Calculated properties

dinickel silicide (space group Pnma, orthorhombic), P on Si's site near Si on Ni's site, replacing one 4c Ni atom whose nearest neighbor is Si at 2.32 Å by RPBE (remark: not checked against measurements) -> relative formation energy versus P substituting for Ni, at the 4c Ni site whose nearest neighbour is Si at 2.32 Å -0.31 eV